{"compound": "a-HfO2 with a surface OH coverage of 6.7 per nm²", "system": "reaction Ru(acac)3 → Ru(acac)2* + acac* (Ru(acac)3 = tris(acetylacetonato)ruthenium), A = 2.39 nm², P = 10 Pa", "method": "transition-state theory on rev-vdW-DF2//r2SCAN+rVV10", "remark": "this method missed its lab check on sticking probabilities; a higher saddle may lie on the way; a lower path may exist; one patch of a glass that a learned potential made; the saddle covers only part of the step; with estimated vibrations", "decadic logarithm of the rate coefficient in s⁻¹ for reaction out of the adsorbed state at 250 °C": -5.4}